Calculated properties

* (110) A15 IrMo3 surface: r²SCAN E_vac − EF 4.3 eV
* orthorhombic AgNiO2 (silver nickelate) (Pmmn): r²SCAN magnetic moment 0.0 μ_B/atom
* cubic Ag3AuSO4Te (P2_13): r²SCAN volume per atom 17 Å³ per atom
* BaCaSiO4 (P212121), (101) surface: r²SCAN E_surf 1.0 J m⁻²
* (103) tetragonal AuTi2 surface (I4/mmm): r²SCAN E_surf 1.8 J m⁻²
* tetragonal Ru4WSc2Lu (P4/mmm): r²SCAN magnetic moment 0.0 μ_B/atom
* hexagonal Cu3Li (P6_3/mmc): r²SCAN volume per atom 12 Å³ per atom
* monoclinic Cd3MgGeS6 (Cc): HSE06 theoretical direct gap Eg^dir 2.75 eV, theoretical band gap in the presence of spin-orbit coupling 2.75 eV, density 4.03 g/cm^3, formation energy ΔEcp relative to the most competing phases 28 meV per atom
* (001) tetragonal AgLiKSbS4 surface (I-4): r2SCAN+rVV10 E_surf 0.4 J m⁻²
* (112) tetragonal GaZnRu2Sc4 surface (P4/mmm): r²SCAN r²SCAN adsorption energy E_ads of molecularly adsorbed CH4 -0.14 eV
* LaMgB5O10 (P21/c): r²SCAN ΔHf -2.9 eV/atom
* Sr7Zn5Si5 (P-6m2): r2SCAN+rVV10 density 3.85 g/cm^3, formation energy ΔEcp relative to the most competing phases 20 meV per atom, cohesive energy Ec 3.17 eV/atom, Fermi-level density of states 0.28 per eV per atom
* W7OsC8 (P-6m2), neutral C vacancy, C-rich: r²SCAN defect formation enthalpy ΔHf 2.4 eV
* Zn11Fe6Ti6O32 (R3): r2SCAN+U (on a learned potential's structures, which DFT didn't relax again where its forces were small, with any size correction from that potential's own relaxations) (remark: here with no correction for the supercell's size) Em (Cu_i, lowest-barrier path) 1.82 eV
* monoclinic Nb2Ta5Te (P2_1/c): r²SCAN ΔHf -0.1 eV/atom
* Nb3Si2 (P4/mbm): r²SCAN ΔHf -0.7 eV/atom
* orthorhombic Ba2GeSi3 (Pnma): r²SCAN density 4.02 g/cm^3, formation energy ΔEcp relative to the most competing phases 7 meV per atom, cohesive energy Ec 4.15 eV/atom
* orthorhombic SnInAgSeS3 (Ima2): r²SCAN density 5.23 g/cm^3, formation energy ΔEcp relative to the most competing phases 3 meV per atom, cohesive energy Ec 3.39 eV/atom
* monoclinic CdMgTe2 (P2/m): r²SCAN volume per atom 35 Å³ per atom
* rhombohedral IrPt7O15F (R3): B3LYP density 12.28 g/cm^3, formation energy ΔEcp relative to the most competing phases 139 meV per atom
* YAl2BO6 (P21/c): HSE06 theoretical direct gap Eg^dir 7.18 eV
* triclinic NiSr6Ba23O30 (P1): PBE0 theoretical energy band gap 4.4 eV
* (10-1) monoclinic thorium dicarbide surface: r²SCAN E_vac − EF 2.2 eV; vs lab value: ThC2 (C2/c): work function 3.5 eV (Richardson constant about 550 A/cm2K2)
* NiGe (Pm-3m): r²SCAN magnetic moment 0.0 μ_B/atom
* monoclinic ScTlSiS4 (C2/m): r²SCAN bulk elastic modulus 25 GPa
* hexagonal Al7Nb16C8P (P-6m2): r²SCAN ΔHf -0.6 eV/atom
* (0001) rhombohedral In2YTe4 surface (R-3m): r2SCAN+rVV10 E_vac − EF 4.0 eV
* (021) orthorhombic Ni4ScSi surface (Cmmm), no spin: r²SCAN E_surf 2.3 J m⁻²
* monoclinic MoWO6 (P2_1/c): HSE06 theoretical energy band gap 2.9 eV
* orthorhombic Ti2MnLaO6 (Pmc2_1), neutral O monovacancy, O-rich: r²SCAN defect formation enthalpy ΔHf 5.4 eV
* TlNbO3 (P1): r²SCAN density 7.51 g/cm^3, formation energy ΔEcp relative to the most competing phases -31 meV per atom, cohesive energy Ec 5.71 eV/atom
* monoclinic PtZn2O4 (Cm): BEEF-vdW ΔHf -1.0 eV/atom